Computed values

HgSb3 in Pm-3m | LDA | electronic DOS in a window of about ±0.2 eV centered on the Fermi energy 0.677 states/eV per atom
Sn2CuAgNi4 in Pm | r2SCAN | electronic DOS in a window of about ±0.2 eV centered on the Fermi energy 0.570 states/eV per atom
NbTiSi4 in Amm2 | PBE | electronic DOS in a window of about ±0.2 eV centered on the Fermi energy 0.403 states/eV per atom
Al2Mo in P4/mmm, ε_biax = -1.5% in the (001) plane | r2SCAN | electronic DOS in a window of about ±0.2 eV centered on the Fermi energy 0.462 states/eV per atom | average band velocity magnitude at EF 4.628 10⁵ m/s | strain energy Es 5.673 meV per atom | average in-plane stress (tensile positive) -3.238 GPa